Relaxed structures from a DFT study of W on Si's site at the Frank partial of interstitial type in Si (Fd-3m)

They can include metastable forms and reference structures, such as a clean host or a free molecule. Learned potentials proposed many of the starting structures, and made any amorphous part.

The defect in the dipole's cell (Si623W, charge +2, net moment 0.1 μB), relaxed in r2SCAN:
624
Lattice="20.0514 -20.3168 -0.0005 20.2121 20.3168 -0.0013 0 0 15.3992" pbc="T T T"
Si 25.359 -12.398 0.018
Si 25.376 -10.054 0.045
Si 18.656 -9.757 0.02
Si 14.129 -9.155 0.009
Si 20.907 -9.007 0.033
Si 14.149 -6.764 0.042
Si 23.326 5.93 0.028
Si 18.805 9.015 0.029
Si 21.051 9.772 0.005
Si 14.339 12.38 0.029
Si 16.615 12.952 0.004
Si 27.663 -9.539 0.083
Si 27.662 -7.158 0.086
Si 20.94 -6.654 0.063
Si 29.932 -6.614 0.092
Si 23.222 -5.964 0.074
Si 16.386 -5.894 0.06
Si 29.948 -4.229 0.14
Si 23.278 -3.586 0.101
Si 16.402 -3.515 0.103
Si 25.571 -2.869 0.116
Si 11.813 -2.81 0.115
Si 18.683 -2.737 0.103
Si 25.492 -0.437 0.149
Si 20.998 0.383 0.13
Si 21.039 2.756 0.082
Si 14.175 2.885 0.15
Si 23.308 3.55 0.054
Si 16.462 3.595 0.114
Si 16.504 5.97 0.081
Si 9.779 6.548 0.119
Si 18.781 6.664 0.055
Si 12.048 7.119 0.102
Si 12.045 9.499 0.083
Si 14.329 10.036 0.052
Si 18.725 -0.365 0.154
Si 9.759 4.151 0.169
Si 14.19 0.467 0.261
Si 27.691 0.46 0.252
Si 11.925 -0.298 0.42
Si 8.295 -1.336 1.478
Si 6.006 -1.134 1.611
Si 5.948 1.128 1.673
Si 19.717 -19.146 1.786
Si 6.388 -4.759 1.846
Si 8.508 -3.63 1.843
W 29.438 -0.494 1.805
Si 33.461 1.13 1.795
Si 31.13 1.303 1.783
Si 3.836 1.957 1.762
Si 37.777 1.98 1.785
Si 22.126 16.01 1.846
Si 22.068 18.351 1.753
Si 19.917 19.159 1.787
Si 24.113 -16.059 1.884
Si 17.553 -15.993 1.869
Si 19.75 -15.198 1.878
Si 26.441 -13.256 1.942
Si 13.075 -13.195 1.888
Si 19.756 -12.865 1.909
Si 15.264 -12.226 1.905
Si 21.994 -12.136 1.924
Si 15.282 -9.866 1.932
Si 10.819 -9.554 1.896
Si 17.513 -9.013 1.948
Si 10.867 -7.177 1.89
Si 33.332 -4.765 1.928
Si 35.612 -4.251 1.901
Si 35.688 -1.932 1.856
Si 33.52 -1.132 1.886
Si 26.691 3.708 1.918
Si 31.154 3.662 1.884
Si 6.361 4.736 1.904
Si 33.289 4.788 1.874
Si 26.705 6.126 1.914
Si 28.843 7.246 1.885
Si 22.199 9.039 1.932
Si 28.894 9.624 1.887
Si 24.424 9.903 1.91
Si 17.709 12.146 1.925
Si 24.434 12.259 1.885
Si 19.941 12.882 1.9
Si 26.618 13.233 1.867
Si 19.933 15.213 1.871
Si 28.743 -10.457 2.012
Si 22.025 -9.797 1.955
Si 24.305 -9.17 1.971
Si 31.006 -7.538 2.013
Si 24.344 -6.799 1.992
Si 17.536 -6.65 1.981
Si 26.634 -6.181 2.006
Si 12.992 -6.023 1.97
Si 19.801 -5.877 1.991
Si 26.739 -3.753 2.014
Si 12.982 -3.589 2.03
Si 19.841 -3.513 2.023
Si 22.134 -2.781 2.026
Si 15.246 -2.735 2.036
Si 17.606 2.795 2.041
Si 24.462 2.777 1.98
Si 19.893 3.53 2.012
Si 19.923 5.893 1.982
Si 13.115 6.191 2.032
Si 22.181 6.678 1.957
Si 15.396 6.813 2.005
Si 8.697 7.48 2.03
Si 15.417 9.175 1.978
Si 17.691 9.81 1.952
Si 10.964 10.406 2.011
Si 13.254 13.226 1.957
Si 29.057 -3.088 2.085
Si 22.132 -0.405 2.061
Si 17.591 0.42 2.094
Si 24.393 0.375 2.059
Si 10.794 3.148 2.129
Si 13.078 3.786 2.067
Si 15.321 -0.342 2.159
Si 10.88 0.712 2.423
Si 8.823 -0.068 3.342
Si 27.871 0.591 3.283
Si 5.02 -1.921 3.557
Si 7.147 1.594 3.592
Si 34.611 1.944 3.643
Si 20.736 -18.341 3.712
Si 2.861 -1.156 3.668
Si 36.812 -1.145 3.716
Si 2.825 1.158 3.685
Si 36.771 1.17 3.697
Si 18.902 18.351 3.711
Si 20.823 -15.999 3.797
Si 23.043 -15.262 3.811
Si 16.461 -15.222 3.796
Si 16.435 -12.898 3.825
Si 23.077 -12.948 3.846
Si 18.649 -12.09 3.837
Si 11.968 -10.203 3.825
Si 9.717 -6.529 3.806
Si 5.181 -4.21 3.761
Si 9.735 -4.139 3.791
Si 32.321 -1.629 3.84
Si 27.891 2.981 3.832
Si 7.44 3.88 3.826
Si 29.968 4.243 3.81
Si 34.501 4.24 3.788
Si 29.998 6.624 3.811
Si 32.136 7.753 3.815
Si 25.584 9.203 3.838
Si 27.746 10.266 3.816
Si 21.054 12.114 3.827
Si 27.792 12.631 3.797
Si 16.619 12.947 3.848
Si 23.264 12.928 3.807
Si 23.224 15.249 3.775
Si 16.642 15.263 3.819
Si 18.856 16.008 3.792
Si 25.358 -12.398 3.867
Si 25.376 -10.054 3.895
Si 18.664 -9.748 3.869
Si 27.662 -9.537 3.931
Si 14.132 -9.149 3.86
Si 20.916 -8.997 3.882
Si 27.662 -7.154 3.933
Si 14.151 -6.76 3.892
Si 20.954 -6.643 3.91
Si 23.241 -5.951 3.919
Si 16.388 -5.892 3.909
Si 32.27 -3.943 3.877
Si 23.315 -3.568 3.937
Si 25.631 -2.863 3.929
Si 25.693 -0.429 3.902
Si 21.051 2.755 3.936
Si 23.325 3.546 3.914
Si 23.334 5.926 3.883
Si 16.503 5.971 3.932
Si 18.781 6.666 3.906
Si 25.562 6.813 3.861
Si 18.804 9.016 3.879
Si 12.045 9.499 3.937
Si 21.05 9.773 3.856
Si 14.33 10.034 3.903
Si 14.342 12.377 3.88
Si 29.933 -6.622 3.951
Si 29.963 -4.247 3.975
Si 16.405 -3.513 3.953
Si 11.812 -2.81 3.966
Si 18.687 -2.734 3.951
Si 18.737 -0.364 4.009
Si 21.017 0.383 3.989
Si 14.174 2.886 4
Si 16.461 3.596 3.966
Si 9.758 4.151 4.021
Si 9.778 6.549 3.971
Si 12.047 7.12 3.954
Si 14.187 0.468 4.113
Si 30.323 -0.203 4.155
Si 11.921 -0.298 4.272
Si 8.286 -1.336 5.329
Si 5.997 -1.134 5.46
Si 5.938 1.128 5.523
Si 31.428 1.412 5.538
Si 19.721 -19.145 5.635
Si 35.833 -1.961 5.64
Si 33.724 -1.122 5.625
Si 33.694 1.145 5.57
Si 3.825 1.957 5.612
Si 37.783 1.982 5.633
Si 22.063 18.354 5.603
Si 19.911 19.16 5.634
Si 24.11 -16.06 5.733
Si 17.552 -15.992 5.717
Si 19.749 -15.201 5.726
Si 13.094 -13.179 5.738
Si 10.819 -9.557 5.749
Si 10.867 -7.179 5.742
Si 6.386 -4.757 5.695
Si 35.637 -4.264 5.749
Si 8.507 -3.63 5.693
Si 31.193 3.712 5.725
Si 33.314 4.815 5.719
Si 28.844 7.241 5.748
Si 28.894 9.619 5.743
Si 24.433 12.258 5.735
Si 19.941 12.883 5.75
Si 26.616 13.234 5.718
Si 19.934 15.214 5.719
Si 22.126 16.013 5.694
Si 26.44 -13.255 5.792
Si 19.755 -12.868 5.759
Si 15.278 -12.213 5.754
Si 21.991 -12.142 5.773
Si 15.289 -9.857 5.782
Si 22.02 -9.805 5.805
Si 24.296 -9.182 5.821
Si 17.52 -9.005 5.796
Si 24.329 -6.817 5.844
Si 17.544 -6.644 5.828
Si 12.993 -6.024 5.82
Si 19.811 -5.87 5.837
Si 33.351 -4.772 5.798
Si 24.5 2.765 5.83
Si 26.743 3.631 5.812
Si 6.358 4.736 5.754
Si 19.925 5.893 5.831
Si 26.731 6.071 5.781
Si 22.184 6.676 5.809
Si 22.2 9.037 5.782
Si 15.417 9.174 5.829
Si 17.69 9.811 5.802
Si 24.425 9.902 5.762
Si 17.709 12.147 5.774
Si 13.265 13.222 5.813
Si 28.744 -10.452 5.863
Si 31.014 -7.53 5.873
Si 26.61 -6.204 5.858
Si 26.672 -3.793 5.877
Si 12.982 -3.59 5.88
Si 19.856 -3.506 5.864
Si 22.157 -2.777 5.862
Si 15.247 -2.735 5.885
Si 22.234 -0.402 5.875
Si 17.593 0.42 5.941
Si 24.544 0.369 5.865
Si 17.61 2.795 5.89
Si 19.897 3.53 5.86
Si 13.076 3.786 5.917
Si 13.114 6.191 5.882
Si 15.395 6.813 5.855
Si 8.697 7.484 5.88
Si 10.966 10.412 5.866
Si 28.979 -3.277 5.966
Si 15.323 -0.342 6.008
Si 10.793 3.147 5.979
Si 29.226 -0.888 6.24
Si 10.874 0.711 6.274
Si 8.816 -0.067 7.192
Si 5.013 -1.92 7.409
Si 31.025 0.076 7.42
Si 7.137 1.594 7.443
Si 2.854 -1.155 7.522
Si 2.818 1.158 7.54
Si 34.659 1.944 7.51
Si 20.727 -18.343 7.571
Si 20.82 -16 7.648
Si 16.464 -15.221 7.648
Si 5.18 -4.209 7.612
Si 9.734 -4.14 7.641
Si 32.644 -1.605 7.6
Si 36.817 -1.145 7.574
Si 36.806 1.17 7.566
Si 34.508 4.24 7.639
Si 27.791 12.632 7.648
Si 23.223 15.252 7.624
Si 18.864 16.009 7.645
Si 18.907 18.353 7.569
Si 23.04 -15.264 7.662
Si 16.437 -12.898 7.677
Si 23.076 -12.949 7.696
Si 25.358 -12.396 7.717
Si 18.65 -12.093 7.688
Si 11.968 -10.214 7.676
Si 25.378 -10.052 7.745
Si 18.661 -9.751 7.719
Si 14.131 -9.153 7.709
Si 20.91 -9.004 7.732
Si 14.152 -6.762 7.741
Si 9.717 -6.529 7.656
Si 32.277 -3.891 7.711
Si 27.935 2.839 7.73
Si 7.438 3.879 7.675
Si 29.973 4.204 7.657
Si 23.341 5.917 7.729
Si 29.995 6.59 7.666
Si 25.571 6.8 7.707
Si 32.133 7.739 7.663
Si 18.804 9.017 7.728
Si 25.587 9.195 7.686
Si 21.05 9.774 7.704
Si 27.745 10.267 7.668
Si 21.053 12.115 7.677
Si 14.347 12.372 7.735
Si 16.622 12.945 7.701
Si 23.263 12.931 7.655
Si 16.653 15.259 7.674
Si 27.664 -9.53 7.782
Si 27.669 -7.146 7.788
Si 20.944 -6.652 7.76
Si 29.947 -6.612 7.822
Si 23.225 -5.966 7.77
Si 16.39 -5.892 7.757
Si 23.283 -3.588 7.791
Si 16.409 -3.513 7.799
Si 25.574 -2.885 7.8
Si 11.812 -2.811 7.816
Si 18.694 -2.735 7.793
Si 25.627 -0.459 7.836
Si 18.763 -0.364 7.839
Si 21.058 0.378 7.805
Si 21.061 2.751 7.779
Si 14.174 2.885 7.849
Si 23.336 3.534 7.757
Si 16.461 3.596 7.813
Si 16.503 5.97 7.781
Si 9.777 6.549 7.82
Si 18.78 6.666 7.754
Si 12.046 7.12 7.804
Si 12.045 9.499 7.789
Si 14.331 10.031 7.756
Si 29.974 -4.232 7.876
Si 27.917 0.303 7.893
Si 9.756 4.151 7.87
Si 14.187 0.466 7.959
Si 11.921 -0.299 8.12
Si 8.28 -1.337 9.179
Si 5.99 -1.133 9.313
Si 5.931 1.128 9.376
Si 33.71 1.149 9.433
Si 31.434 1.369 9.355
Si 19.72 -19.145 9.506
Si 6.385 -4.757 9.546
Si 8.505 -3.63 9.543
Si 35.881 -1.962 9.531
Si 33.791 -1.112 9.53
Si 3.816 1.954 9.469
Si 37.782 1.979 9.512
Si 22.128 16.014 9.546
Si 22.059 18.355 9.462
Si 19.906 19.161 9.499
Si 24.107 -16.062 9.584
Si 17.55 -15.993 9.571
Si 19.747 -15.203 9.579
Si 26.439 -13.256 9.642
Si 13.091 -13.193 9.587
Si 19.753 -12.871 9.61
Si 15.273 -12.221 9.605
Si 21.989 -12.144 9.624
Si 15.285 -9.864 9.632
Si 10.819 -9.561 9.598
Si 17.514 -9.011 9.646
Si 10.868 -7.182 9.59
Si 33.348 -4.757 9.627
Si 35.639 -4.262 9.601
Si 31.197 3.677 9.561
Si 6.356 4.736 9.604
Si 33.314 4.798 9.572
Si 26.731 6.055 9.63
Si 28.842 7.234 9.592
Si 22.2 9.037 9.628
Si 28.894 9.612 9.592
Si 24.423 9.905 9.604
Si 17.711 12.146 9.627
Si 24.431 12.261 9.581
Si 19.942 12.884 9.601
Si 26.616 13.234 9.568
Si 19.938 15.215 9.572
Si 28.744 -10.453 9.712
Si 22.016 -9.808 9.655
Si 24.293 -9.185 9.671
Si 31.017 -7.534 9.732
Si 24.32 -6.821 9.694
Si 17.536 -6.65 9.679
Si 26.602 -6.209 9.712
Si 12.993 -6.025 9.669
Si 19.8 -5.877 9.688
Si 26.643 -3.8 9.729
Si 12.985 -3.591 9.728
Si 19.84 -3.514 9.717
Si 22.131 -2.786 9.717
Si 15.25 -2.736 9.732
Si 22.178 -0.409 9.743
Si 24.455 0.355 9.744
Si 17.61 2.793 9.734
Si 24.49 2.753 9.685
Si 19.897 3.527 9.702
Si 26.746 3.608 9.652
Si 19.925 5.891 9.677
Si 13.115 6.189 9.731
Si 22.184 6.674 9.651
Si 15.396 6.811 9.705
Si 8.696 7.484 9.729
Si 15.419 9.172 9.68
Si 17.691 9.811 9.653
Si 10.967 10.41 9.719
Si 13.266 13.233 9.658
Si 28.923 -3.173 9.791
Si 15.329 -0.343 9.849
Si 17.603 0.418 9.775
Si 10.793 3.146 9.827
Si 13.076 3.785 9.765
Si 28.851 -0.716 9.999
Si 10.878 0.711 10.121
Si 8.821 -0.068 11.037
Si 30.822 0.045 11.146
Si 5.007 -1.918 11.263
Si 7.144 1.594 11.288
Si 20.718 -18.345 11.441
Si 32.515 -1.6 11.397
Si 2.845 -1.156 11.383
Si 2.812 1.158 11.402
Si 36.772 1.169 11.44
Si 34.613 1.939 11.399
Si 18.916 18.353 11.448
Si 20.817 -16.002 11.502
Si 23.038 -15.265 11.513
Si 16.461 -15.226 11.503
Si 23.074 -12.95 11.547
Si 16.432 -12.903 11.528
Si 18.645 -12.097 11.538
Si 11.966 -10.22 11.524
Si 9.718 -6.529 11.504
Si 5.179 -4.208 11.463
Si 9.736 -4.14 11.489
Si 32.259 -3.898 11.543
Si 36.829 -1.144 11.465
Si 7.439 3.88 11.524
Si 29.962 4.181 11.493
Si 34.502 4.237 11.498
Si 29.995 6.574 11.507
Si 25.56 6.815 11.539
Si 32.13 7.731 11.511
Si 25.582 9.204 11.527
Si 27.746 10.265 11.515
Si 21.053 12.115 11.528
Si 27.793 12.63 11.497
Si 23.262 12.932 11.504
Si 16.652 15.261 11.526
Si 23.223 15.253 11.476
Si 18.863 16.009 11.498
Si 25.357 -12.398 11.567
Si 25.375 -10.054 11.595
Si 18.656 -9.756 11.569
Si 27.663 -9.533 11.632
Si 14.128 -9.157 11.559
Si 20.905 -9.009 11.582
Si 27.66 -7.15 11.637
Si 14.149 -6.765 11.591
Si 20.934 -6.658 11.611
Si 23.213 -5.974 11.621
Si 16.386 -5.895 11.608
Si 23.259 -3.598 11.645
Si 18.685 -2.738 11.648
Si 21.046 2.752 11.627
Si 27.893 2.84 11.601
Si 23.318 3.541 11.599
Si 23.333 5.922 11.576
Si 16.504 5.968 11.63
Si 18.781 6.665 11.602
Si 18.804 9.016 11.578
Si 12.048 9.494 11.637
Si 21.05 9.774 11.552
Si 14.331 10.034 11.603
Si 14.347 12.378 11.58
Si 16.623 12.946 11.554
Si 29.928 -6.585 11.654
Si 29.944 -4.186 11.691
Si 16.404 -3.516 11.651
Si 25.544 -2.896 11.658
Si 11.814 -2.811 11.664
Si 25.516 -0.471 11.724
Si 18.736 -0.367 11.694
Si 21.013 0.379 11.663
Si 14.175 2.884 11.697
Si 16.462 3.594 11.66
Si 9.758 4.151 11.719
Si 9.778 6.548 11.669
Si 12.049 7.116 11.653
Si 27.761 0.304 11.827
Si 14.193 0.466 11.805
Si 11.926 -0.299 11.966
Si 8.291 -1.336 13.024
Si 6.003 -1.133 13.158
Si 5.946 1.129 13.222
Si 31.262 1.329 13.161
Si 33.566 1.143 13.29
Si 3.834 1.957 13.313
Si 22.053 18.354 13.327
Si 19.692 -19.146 13.37
Si 24.111 -16.059 13.433
Si 17.545 -15.998 13.427
Si 19.744 -15.206 13.431
Si 13.081 -13.201 13.437
Si 10.818 -9.561 13.445
Si 10.867 -7.182 13.439
Si 6.387 -4.756 13.394
Si 35.628 -4.257 13.445
Si 8.508 -3.629 13.391
Si 35.786 -1.948 13.378
Si 33.663 -1.117 13.351
Si 37.743 1.974 13.385
Si 31.169 3.656 13.41
Si 33.297 4.785 13.425
Si 28.846 7.226 13.437
Si 28.896 9.609 13.441
Si 24.421 9.908 13.45
Si 24.432 12.262 13.429
Si 26.616 13.236 13.415
Si 19.933 15.215 13.426
Si 22.125 16.012 13.4
Si 19.898 19.16 13.377
Si 26.441 -13.254 13.491
Si 19.749 -12.874 13.461
Si 15.266 -12.227 13.455
Si 21.986 -12.147 13.474
Si 15.282 -9.868 13.482
Si 22.012 -9.812 13.505
Si 24.289 -9.19 13.521
Si 17.512 -9.014 13.497
Si 24.312 -6.827 13.545
Si 17.534 -6.652 13.53
Si 12.992 -6.026 13.519
Si 19.798 -5.879 13.54
Si 33.341 -4.758 13.464
Si 24.458 2.768 13.529
Si 26.694 3.677 13.473
Si 6.359 4.737 13.453
Si 19.921 5.892 13.527
Si 26.709 6.098 13.466
Si 22.179 6.677 13.5
Si 22.198 9.039 13.477
Si 15.419 9.174 13.528
Si 17.691 9.811 13.504
Si 17.71 12.148 13.481
Si 19.941 12.883 13.454
Si 13.259 13.232 13.501
Si 28.744 -10.454 13.561
Si 31.01 -7.529 13.56
Si 26.592 -6.221 13.564
Si 26.62 -3.814 13.58
Si 12.983 -3.591 13.579
Si 19.835 -3.516 13.572
Si 28.9 -3.209 13.644
Si 22.125 -2.785 13.576
Si 15.247 -2.737 13.584
Si 22.126 -0.408 13.602
Si 17.591 0.419 13.633
Si 24.377 0.369 13.608
Si 17.605 2.793 13.586
Si 19.891 3.529 13.554
Si 13.079 3.784 13.615
Si 13.116 6.188 13.581
Si 15.397 6.812 13.554
Si 8.698 7.483 13.579
Si 10.965 10.412 13.558
Si 15.322 -0.343 13.703
Si 10.795 3.146 13.677
Si 28.731 -0.77 13.852
Si 10.882 0.711 13.97
Si 8.825 -0.07 14.888
Si 30.692 -0.037 15.006
Si 5.028 -1.921 15.108
Si 7.15 1.594 15.139
Si 2.872 -1.155 15.225
Si 2.832 1.158 15.24
Si 20.744 -18.34 15.272
Si 20.824 -15.998 15.349
Si 7.58 -7.683 15.345
Si 5.183 -4.211 15.312
Si 9.736 -4.139 15.339
Si 32.461 -1.629 15.285
Si 36.737 -1.149 15.326
Si 36.685 1.166 15.298
Si 34.494 1.915 15.267
Si 29.95 4.178 15.346
Si 23.225 15.248 15.325
Si 18.85 16.011 15.348
Si 18.849 18.357 15.3
Si 23.044 -15.262 15.362
Si 16.448 -15.235 15.353
Si 16.424 -12.909 15.378
Si 23.077 -12.948 15.396
Si 18.64 -12.099 15.388
Si 11.966 -10.213 15.374
Si 9.717 -6.528 15.353
Si 32.252 -3.932 15.391
Si 27.84 2.931 15.391
Si 7.441 3.88 15.374
Si 34.483 4.222 15.35
Si 30 6.581 15.363
Si 25.548 6.832 15.388
Si 32.129 7.739 15.36
Si 25.577 9.216 15.377
Si 27.744 10.27 15.36
Si 21.055 12.113 15.377
Si 23.266 12.927 15.356
Si 16.638 15.27 15.377
